| Formula | Symmetry | System | Method | Remark | Result |
|---|---|---|---|---|---|
| Mg2Y3Au3In | Cm | Hg substituting for Au (next to 2 In, 4 Mg and 3 Y), 1 in 9 | r²SCAN+SOC | - | density of states within about 0.4 eV of the Fermi level 0.576 states/eV per atom |
| hexagonal Ru2CoCu (11-20) surface | P-6m2 | d_slab = 6.5 Å | HSE06 hybrid DFT | - | net moment 1.22 μB per atom |
| orthorhombic ordered Ga0.5In0.5As | Pmc21 | - | DFT (PBEsol) | - | energy of formation -0.24 eV per atom |
| monoclinic NaO4I | C2/c | Li dopant on a Na site (LiNa), 1 out of 4 | DFT-LDA | doubtful: it includes the strain energy of another functional's geometry | substitution energy 0.25 eV |